Computed values

Calculations on Ni (Fm-3m) (no spin) with GGA-PBE yield an energy relative to the ferromagnetic start of 56.35 meV per Ni atom.